DFT results

Compound; Case; Method; Remark; Result
loss of one Br atom from adsorbed AlBr2 to the Mo(110) surface, leaving AlBr* and Br*; -; RPBE//rev-vdW-DF2; "no saddle, as the path falls straight to the products; the top lies below the separated reactants or products"; energy of the proposed path's top above the adsorbed reactant -0.08 eV
amorphous In-Ga-Zn oxide (In:Ga:Zn = 4:1:1); "Ga atom (bonded to 4 O; 3.20 Å from the defect) at an O vacancy holding one H (charge +1; as H on metal; the missing O was bonded to 2 In, 1 Ga and 1 Zn; nearest metals Ga at 1.6 Å, Zn at 2.1 Å, In at 2.4 Å, In at 2.5 Å and Ga at 3.2 Å)"; r²SCAN; "not checked against measurements; a learned potential made the glass; without the cell's charged background, about 0.2 eV higher per unit of positive charge; with the core hole its sign may differ"; "initial-state Ga 1s binding-energy shift (relative to its element's mean in the defect-free film) 0.17 eV; initial-state Ga 1s binding-energy shift (relative to the same atom without the defect) 0.14 eV"
cubic diamond (carbon); Sc on a lattice site, charge 0, spin 1/2, about Cs symmetry, nucleus: C with 4 C at 1.46 to 1.56 Å, 1.46 Å from the atom with the most spin, mean of 2 alike; DD-PBE0 on HSE06 geometries; -; "isotropic ¹³C hyperfine coupling a -6.30 MHz; axial ¹³C hyperfine coupling b (A∥ = a + 2b) 0.98 MHz; net spin on the atom (in its Voronoi cell) -0.001 electrons"
amorphous In-Ga-Zn oxide (In:Ga:Zn = 3:1:2); "O atom (neighbours In at 2.08 Å (which has 5 O), In at 2.11 Å (4 O), In at 2.15 Å (5 O); 2.4 Å from the defect) at an O vacancy (charge 0; the missing O was bonded to 4 In; nearest metals In at 1.7 Å, In at 2.1 Å, In at 2.2 Å, In at 2.4 Å and Ga at 3.4 Å), 1 eV broadening, energy scale calibrated to ZnO's measured peak"; r2SCAN with half a core hole; "such values missed their lab check; a learned potential made the glass; includes a lasting rearrangement of the glass"; "onset of the O K-edge absorption (where the cross-section reaches 0.25 Mb) 530.35 eV; centroid of the O K-edge absorption (over 528 to 548 eV) 538.14 eV; peak energy of the O K-edge absorption (1st of 4 peaks) 533.0 eV; peak energy of the O K-edge absorption (2nd of 4 peaks) 534.2 eV; peak energy of the O K-edge absorption (3rd of 4 peaks) 538.8 eV; peak energy of the O K-edge absorption (4th of 4 peaks) 544.0 eV"